Computed values

ScSiTe3 (space group P-31m) by r2SCAN+rVV10 => B_0 26 GPa
VPrGe3 (space group P6_3/mmc) by DFT (r2SCAN) => B_0 93 GPa
Ga2Ba3Ge4O14 (space group P321) by DFT (r2SCAN) => B_0 111 GPa
PdCa2BaO5 (space group Immm) by DFT (r2SCAN) => B_0 125 GPa
C4H11AuBIN2 (space group P-1) by r2SCAN+rVV10 => B_0 12 GPa
GaPtIrTi (space group I-4m2) by DFT (r2SCAN) => B_0 235 GPa
AgYF4 (space group P4/mmm) by DFT (r2SCAN) => B_0 88 GPa
Ir2Rh4La (space group I4/mmm) by DFT (r2SCAN) => B_0 222 GPa
Ga8Cu3Lu3 (space group Immm) by DFT (r2SCAN) => B_0 98 GPa
MoCrS4 (space group P-6m2) by r2SCAN+rVV10 => B_0 49 GPa
Mg6GaSn2 (space group Immm) by DFT (r2SCAN) => B_0 46 GPa
ZnCu2GeSe2S2 (space group Fmm2) by DFT (r2SCAN) => B_0 75 GPa